{"formula": "quaternary Heusler VFeCoSi (1 1 0) surface", "case": "8.0 Å film", "xc": "DFT-PBE", "remark": "doubtful", "D(E) averaged from about 0.2 eV below to about 0.2 eV above EF [states/eV per atom]": 0.775, "spin polarization ratio near the Fermi energy [%]": 41.20, "maximum site-projected spin moment [μB]": 0.839}
{"formula": "GaAl2", "case": "(001) film, about 9 Å thick ({111} on the underlying cubic axes)", "xc": "WC", "D(E) averaged from about 0.2 eV below to about 0.2 eV above EF [states/eV per atom]": 0.442}
{"formula": "AuPdZn2 (1 1 0) surface", "sg": "Fm-3m", "case": "4.4 Å film", "xc": "DFT (LDA)", "remark": "doubtful", "D(E) averaged from about 0.2 eV below to about 0.2 eV above EF [states/eV per atom]": 0.292}
{"formula": "Nb2AsP", "sg": "Imm2", "case": "(010) surface, 11.9 Å film", "xc": "WC", "D(E) averaged from about 0.2 eV below to about 0.2 eV above EF [states/eV per atom]": 0.538}